crystal	symmetry	system	theory	result
CoNi3Si4	R3	under biaxial strain of -3% in the (0001) plane	PET-OMAD-S (machine-learned potential)	energy relative to the unstrained cell 19.79 meV/atom; mean in-plane stress, positive in tension -9.977 GPa
ScSb2S4I	P4/mmm	-	optB86b-vdW	density of states within about 0.2 eV of the Fermi level 0.214 states/eV per atom